Simulation summary

Calculations on a neutral S vacancy defect in lanthanum yttrium sulfide LaY3S6 (P21/m) (site 2e at 0.8 0.25 0.25, S-rich) with DFT-r2SCAN yield an unrelaxed defect formation energy of 4.41 eV and a change in total magnetic moment of 0.0 μ_B.
Calculations on a neutral Al vacancy defect in Nd2Co3Al9 intermetallic (Cmcm) (site 16h at 0.17 0.17 0.57, Al-rich) with DFT-r2SCAN yield an unrelaxed defect formation energy of 2.85 eV.
With r²SCAN+rVV10, we obtain for a neutral Cs vacancy in Cs3Re3S4I4 (Fm-3m) (Cs-rich) an unrelaxed defect formation energy of 4.83 eV and a change in total magnetic moment of 0.9 μ_B.
Calculations on a neutral Ca vacancy defect in calcium copper cobalt oxide CaCu3Co4O12 (Im-3) (Ca-rich) with r²SCAN+U yield an unrelaxed defect formation energy of 9.60 eV and a change in total magnetic moment of 0.5 μ_B.
With DFT-r2SCAN, we obtain for a neutral Fe vacancy defect in molybdenum iron boride MoFe2B4 (Immm) (Fe-rich) an unrelaxed defect formation energy of 1.81 eV and a change in total magnetic moment of 1.7 μ_B.
Calculations on a neutral O vacancy defect in lanthanum yttrium oxide La3YO6 (R-3) (site 18f at 0.03 0.21 0.41, O-rich) with DFT-r2SCAN yield an unrelaxed defect formation energy of 6.95 eV and a change in total magnetic moment of 0.0 μ_B.
Calculations on a neutral Ho vacancy defect in fluorite-type holmium dihydride (Ho-rich) with DFT-r2SCAN yield an unrelaxed defect formation energy of 4.02 eV.
With r²SCAN+rVV10, we obtain for a neutral Hg vacancy in HgCdTe2 (P-4m2) (Hg-rich) an unrelaxed defect formation energy of 2.09 eV and a change in total magnetic moment of 0.0 μ_B.
Calculations on a neutral Pr vacancy defect in praseodymium nickel boride PrNi4B (P6/mmm) (site 1b at 0 0 0.5, Pr-rich) with DFT-r2SCAN yield an unrelaxed defect formation energy of 3.14 eV and a change in total magnetic moment excluding 4f moments of 0.0 μ_B.
With DFT-r2SCAN, we obtain for a neutral O vacancy defect in gadolinium aluminum garnet (Ia-3d) (O-rich) an unrelaxed defect formation energy of 7.07 eV and a change in total magnetic moment of 0.0 μ_B.
Calculations on a neutral As vacancy defect in BeSnAsP (I212121) (As-rich) with DFT-r2SCAN yield an unrelaxed defect formation energy of 2.91 eV and a change in total magnetic moment of 1 μ_B.
Calculations on a neutral Si vacancy defect in palladium silicide Pd6Si5 (P21/m) (site 2e at 0.06 0.25 0.44, Si-rich) with DFT-r2SCAN yield an unrelaxed defect formation energy of 1.34 eV and a change in total magnetic moment of 0.0 μ_B.